First-principles data

amorphous SiO2 with 4.1 OH per nm², reaction O-H* + BCl3 → O-BCl2* + HCl (first ligand exchange), 1.45 nm² cell / transition-state theory on ωB97M-V//r2SCAN+rVV10 (remark: r2SCAN+rVV10 missed its lab check on barriers; one patch of a glass that a learned potential made) / log10(rate/s⁻¹) per free site from the gas at 1 Torr, 400 °C: 4.2 / log10 of the surface reaction rate constant in s⁻¹, starting from the adsorbed state, at 100 °C: 8.3 / log10 of the surface reaction rate constant in s⁻¹, starting from the adsorbed state, at 200 °C: 9.3 / log10 of the surface reaction rate constant in s⁻¹, starting from the adsorbed state, at 300 °C: 9.9 / log10 of the surface reaction rate constant in s⁻¹, starting from the adsorbed state, at 400 °C: 10.4
Mo (space group Im-3m), Si on Mo's site / GGA-PBEsol (remark: this method missed its lab check) / isotropic elastic dipole (positive for lattice expansion): -5.8 eV
diamond (C), substitutional H, -1 charge state with 2 unpaired spins, hydrogen displaced from the lattice site on relaxation, excluding scattering by free carriers / PBEsol (partly with r2SCAN force constants) + T-matrix and Boltzmann transport (remark: the same calculation in r2SCAN missed its lab check on dopants that give free carriers; leaves out scattering by the defect's spin or reorientation; from a small supercell, whose images affect the defect strongly) / defect concentration giving ΔκL/κL,0 = −10% at room temperature: 2.9e+18 cm^-3 / defect concentration giving ΔκL/κL,0 = −50% at room temperature: 4.1e+19 cm^-3
bixbyite In2O3, In-site Ge neighboring O-site N, charge +1, spin 1/2, on the In site with 6 O at a mean 2.18 Å, about C1 symmetry, nucleus: In with 5 O at 2.13 to 2.32 Å and 1 N at 2.25 Å, 2.25 Å from the atom with the most spin / PBEsol on HSE06 geometries (remark: this charge is never the stable one) / CQ(¹¹⁵In): 99.6 MHz / spin-up minus spin-down electron count in the atom's Voronoi cell: -0.005 electrons
D022 Al3Ti / optB88-vdW//rev-vdW-DF2 (remark: not checked against measurements) / Gibbs energy of formation, harmonic approximation, 200 °C: -0.372 eV atom⁻¹ / Gibbs energy of formation, harmonic approximation, 300 °C: -0.366 eV atom⁻¹ / Gibbs energy of formation, harmonic approximation, 400 °C: -0.359 eV atom⁻¹
Ba-substituted perovskite SrTiO3 (3 Ba on Sr sites per 4 formula units), lowest arrangement found, (001) film at +2% biaxial strain, space group Pmm2, pseudocubic axes a ≤ b / GGA-PBEsol (remark: the same calculation in r2SCAN+rVV10 missed its lab check; for one orientation of the dopants; the cell is polar, so this may be a frozen ferroelectric's response; r2SCAN+rVV10 missed a lab check of how strain shifts anatase's soft mode; omits the quantum motion that keeps real SrTiO3 non-polar) / a-axis soft-mode frequency: 146 cm⁻¹ / b-axis soft-mode frequency: 146 cm⁻¹ / soft TO mode frequency for E ∥ c: 126 cm⁻¹ / fraction of the a-axis ionic permittivity due to the soft mode: 0.19 / relative contribution of the soft mode to the lattice dielectric constant along b: 0.19 / relative weight of the soft mode in the phonon part of the permittivity (E ∥ c): 0.20
interstitial H in loosely packed, low-density amorphous InGaZnO4 (5.24 g/cm³), H attached to In (1.85 Å) and a second In (2.12 Å), 2.62 Å from the closest O, charge state q = -1 / r²SCAN (remark: a learned potential made the glass; this method's wavenumbers just missed their lab check) / top harmonic frequency among the H vibrations: 1427 cm⁻¹ / net Bader charge of H: -0.45 e
near-interface hydrogen interstitial in HfO2/SiO2/strained Si0.75Ge0.25(001) (lattice-matched in plane to Si), 1.6 Å into the amorphous SiO2 from interface 1, the upper (001) face of Si0.75Ge0.25 against SiO2, bonded to 1 O at charge +1, bonded to 1 Si at charge -1, Fermi level at the VBM of Si0.75Ge0.25, against H2 molecules / r²SCAN (remark: one site in one model; not checked against measurements) / defect formation energy E_f for q = -1: 0.77 eV
dissociative electron attachment to gas-phase CuCl(OH2) giving Cu(OH2)⁻ (a weakly bound complex of fragments) + Cl / B2GP-PLYP-D3(BJ)//ωB97X-D3(BJ) (remark: not checked against measurements) / thermochemical threshold Eth(0 K): 3.39 eV
O-vacancy defect near the interface of an amorphous SiO2 film on amorphous InGaZnO4, distance to interface 1 = 1.3 Å, in a-InGaZnO4, nearest neighbors 1 × Ga, 2 × In / r²SCAN (remark: one site in one model; one charge is only metastable; not converged with the cell's size; a lower structure may be missing; the same calculation in HSE06 missed its lab check) / ε(+2/+1) − E_VBM, a-InGaZnO4: 2.52 eV
bare h-La2O3(0001), C atom (in C2H3O2; bonded to 2 O and C, and to La of the surface) of reacted acetic acid (split into C2H3O2 (on La) and H (on O)), at a coverage of 0.83/nm² / r2SCAN ΔSCF on r2SCAN+rVV10 geometries (remark: not checked against measurements; other products may be lower) / initial-state contribution to the C 1s core-level shift relative to C bonded to 2 O and C in gas-phase AcOH: -0.17 eV
one Co atom on free-standing monolayer h-BN with a single B vacancy, at 4% biaxial tension / r2SCAN+rVV10 (remark: not checked against measurements; the atom falls into the opening, which then holds it; leaving the opening costs more) / cross-layer diffusion barrier starting at the landing site: 0.00 eV